DFT results

At the rev-vdW-DF2 level, an ordered monolayer of the carboxylic acid C11H5F17O2 (R-COOH → RCOO* + ½ H2, R = 1H,1H,2H,2H-perfluorodecyl) on Ni(111) (clean surface) (surface density 3.21 molecules per nm², 1 in each cell) (remark: this kind of calculation missed its lab check; such changes were mostly too negative) shows a ΔWF upon coating of 0.53 eV. According to optB88-vdW on rev-vdW-DF2 geometries, an ordered monolayer of the carboxylic acid C5H10O2 (R-COOH → RCOO* + H*, R = butyl, H* on a surface anion) on bare (110)-oriented RuO2 surface (surface density 5.1 molecules per nm², 2 in each cell) (remark: this kind of calculation missed its lab check; r2SCAN+rVV10's magnetism here may be an artefact; such changes were mostly too negative; noisy by about 0.05 eV; not every molecule is bonded to the surface; protons moved, so the layer isn't quite the equation's product; without spin, though the layer may be magnetic) has a ΔWF upon coating of -1.33 eV. At the rev-vdW-DF2 level, an ordered monolayer of the alcohol C8H18O (R-OH → RO* + ½ H2, R = octyl) on Ta(110) (clean surface) (surface density 3.72 molecules per nm², 2 in each cell) (remark: this kind of calculation missed its lab check; such changes were mostly too negative) shows a ΔWF upon coating of -2.03 eV. According to r²SCAN+rVV10 on rev-vdW-DF2 geometries, an ordered monolayer of the carboxylic acid C11H5F17O2 (R-COOH → RCOO* + H*, R = 1H,1H,2H,2H-perfluorodecyl, H* on a surface anion) on adsorbate-free rutile-type TiO2(110) (surface density 2.61 molecules per nm², 1 in each cell) (remark: this kind of calculation missed its lab check; sensitive to the slab's thickness; such changes were mostly too negative) has a vacuum level shift ΔE_vac on coating, excluding band bending of -0.22 eV.